the gas-phase dissociative ionization e⁻ + OsI4 → OsI3 + I⁺ + 2 e⁻ / PBE0-D3(BJ)//ωB97X-D3(BJ) (remark: not checked against measurements; includes a large, rough spin-orbit shift) / thermodynamic energy threshold E_thr at 0 K: 12.62 eV
gas-phase dissociative electron attachment e⁻ + tBuBr → CH3CBr(CH2)CH3 + H⁻, parent molecule: tert-butyl bromide / B2GP-PLYP-D3(BJ)//ωB97X-D3(BJ) (remark: not checked against measurements) / thermodynamic energy threshold E_thr at 0 K: 3.63 eV
gas-phase electron-impact dissociative ionization e + GaCl(OH)2 → Ga(OH)2⁺ + Cl + 2e / ωB97M-V//ωB97X-D3(BJ) (remark: not checked against measurements) / thermodynamic energy threshold E_thr at 0 K: 12.03 eV
gas-phase electron-impact dissociative ionization e + TiHF3 → TiHF2⁺ + F + 2e / ωB97M-V//ωB97X-D3(BJ) (remark: not checked against measurements) / thermodynamic energy threshold E_thr at 0 K: 14.86 eV
gas-phase electron-impact dissociative ionization W(NH2)2 + e⁻ → NH2⁺ + W(NH2) + 2e⁻ / B2GP-PLYP-D3(BJ)//ωB97X-D3(BJ) (remark: not checked against measurements; a ground state's spin is unsure) / thermodynamic energy threshold E_thr at 0 K: 15.05 eV
the gas-phase dissociative ionization e⁻ + tmeda → CH3NCH2CH2N(CH3)2 + CH3⁺ + 2 e⁻, parent molecule: tetramethylethylenediamine / r2SCAN-D4//ωB97X-D3(BJ) / thermodynamic energy threshold E_thr at 0 K: 13.00 eV
gas-phase electron-impact dissociative ionization IrO2 + e⁻ → O⁺ + IrO + 2e⁻ / PBE0-D3(BJ)//ωB97X-D3(BJ) (remark: not checked against measurements; includes a large, rough spin-orbit shift; a ground state's spin is unsure) / thermodynamic energy threshold E_thr at 0 K: 19.10 eV
gas-phase ion-pair dissociation e⁻ + TaCl2Br3 → TaClBr3⁺ + Cl⁻ + e⁻ / r2SCAN-D4//ωB97X-D3(BJ) (remark: not checked against measurements) / thermodynamic energy threshold E_thr at 0 K: 6.94 eV
gas-phase electron-impact dissociative ionization Pd(O2CH)2 + e⁻ → O2CH⁺ (rearranged) + Pd(O2CH) + 2e⁻ / B2GP-PLYP-D3(BJ)//ωB97X-D3(BJ) (remark: not checked against measurements) / thermodynamic energy threshold E_thr at 0 K: 10.82 eV
dissociative electron attachment to gas-phase WF2(NH2) yielding F⁻ and WF(NH2) / PBE0-D3(BJ)//ωB97X-D3(BJ) (remark: not checked against measurements; a ground state's spin is unsure) / thermodynamic energy threshold E_thr at 0 K: 2.54 eV
gas-phase ion-pair formation e⁻ + GaBr3(NHMe2) → GaBr3⁻ + HNMe2⁺ + e⁻ / r2SCAN-D4//ωB97X-D3(BJ) (remark: not checked against measurements) / thermodynamic energy threshold E_thr at 0 K: 7.34 eV
gas-phase EI fragmentation pathway NbO(OH)2 + e⁻ → [NbO(OH)]⁺ + OH + 2e⁻ / B2GP-PLYP-D3(BJ)//ωB97X-D3(BJ) (remark: not checked against measurements) / thermodynamic energy threshold E_thr at 0 K: 12.59 eV
gas-phase EI fragmentation pathway Cr(OH)2 + e⁻ → [Cr(OH)]⁺ + OH + 2e⁻ / ωB97M-V//ωB97X-D3(BJ) (remark: not checked against measurements) / thermodynamic energy threshold E_thr at 0 K: 11.59 eV
gas-phase electron-impact dissociative ionization e + Ti(O)H → TiH⁺ + O + 2e / B2GP-PLYP-D3(BJ)//ωB97X-D3(BJ) (remark: not checked against measurements) / thermodynamic energy threshold E_thr at 0 K: 13.70 eV
gas-phase dissociative ionization e⁻ + HfBr(NMe2) → HfBr + NMe2⁺ + 2 e⁻ / B2GP-PLYP-D3(BJ)//ωB97X-D3(BJ) (remark: not checked against measurements; the spin-orbit correction may lower a closed shell slightly too much; spin-contaminated; a ground state's spin is unsure; the ion is taken intact, though it has a lower isomer) / thermodynamic energy threshold E_thr at 0 K: 13.08 eV
gas-phase dissociative ionization e⁻ + SiMe2(OtBu) → SiMe2⁺ + OtBu + 2 e⁻ / B2GP-PLYP-D3(BJ)//ωB97X-D3(BJ) (remark: not checked against measurements) / thermodynamic energy threshold E_thr at 0 K: 11.55 eV
the gas-phase ion-pair formation e⁻ + CuCl(C2H4) → CuCl⁻ + C2H4⁺ + e⁻ / r2SCAN-D4//ωB97X-D3(BJ) (remark: not checked against measurements) / thermodynamic energy threshold E_thr at 0 K: 10.65 eV
gas-phase ion-pair dissociation e⁻ + WO2I2 → WO2I⁺ + I⁻ + e⁻ / r2SCAN-D4//ωB97X-D3(BJ) (remark: not checked against measurements) / thermodynamic energy threshold E_thr at 0 K: 9.36 eV
gas-phase electron-impact dissociative ionization PtI2 + e⁻ → I⁺ + PtI + 2e⁻ / B2GP-PLYP-D3(BJ)//ωB97X-D3(BJ) (remark: not checked against measurements; includes a large, rough spin-orbit shift) / thermodynamic energy threshold E_thr at 0 K: 12.87 eV
gas-phase dissociative ionization e⁻ + InMeF → InMe + F⁺ + 2 e⁻ / ωB97M-V//ωB97X-D3(BJ) (remark: not checked against measurements) / thermodynamic energy threshold E_thr at 0 K: 21.07 eV
gas-phase dissociative electron attachment e⁻ + SnH2(tBu) → SnH(tBu) + H⁻ / PBE0-D3(BJ)//ωB97X-D3(BJ) (remark: not checked against measurements) / thermodynamic energy threshold E_thr at 0 K: 1.46 eV
gas-phase EI fragmentation pathway Pt(PF3)2 + e⁻ → [Pt(PF3)]⁺ + PF3 + 2e⁻ / r2SCAN-D4//ωB97X-D3(BJ) (remark: not checked against measurements) / thermodynamic energy threshold E_thr at 0 K: 10.86 eV
gas-phase dissociative electron attachment e⁻ + B(CH2SiMe3)Cl2 → BCl2 + CH2SiMe3⁻ / PBE0-D3(BJ)//ωB97X-D3(BJ) (remark: not checked against measurements) / thermodynamic energy threshold E_thr at 0 K: 3.82 eV
gas-phase dissociative ionization e⁻ + Bi(vinyl) → Bi + C2H3⁺ + 2 e⁻ / r2SCAN-D4//ωB97X-D3(BJ) (remark: not checked against measurements) / thermodynamic energy threshold E_thr at 0 K: 10.80 eV